A two-dimensional (2D) nanosheet of PtSSe (biaxially strained in plane by -0.8%) was studied in MS2 (remark: doubtful), where its CBM depth below vacuum equals 3.99 eV.